- gas-phase reaction Al(dmap)I2 → Al(CH3NCH2CH(CH3)O)I2 + CH3, dmap: 1-dimethylamino-2-propoxide: ωB97M-V//PBE0-D3(BJ) (remark: not checked against measurements) 298 K enthalpy of reaction 330.3 kJ mol⁻¹